DFT results

| Compound | Space group | Case | Functional | Result |
|---|---|---|---|---|
| Sn6GeSi3 | R3m | -1.5% biaxial strain in the (0001) plane | GGA-PBEsol | elastic strain energy 4.088 meV per atom; mean in-plane stress (negative in compression) -1.537 GPa |
| ZrCr$_{2}$AlC$_{2}$ | No. 194 | - | GGA-PBEsol | speed of sound (shear waves, polycrystal) 4.369 km s⁻¹; θ$_{D}$ from elastic constants 633.1 K |
| GeF$_{4}$ | No. 15 | - | r2SCAN meta-GGA | calculated smallest valence-to-conduction band gap at the same k-point 6.776 eV |
| CaHfN$_{2}$ | No. 129 | - | r2SCAN meta-GGA | median optical transition energy 6.222 eV |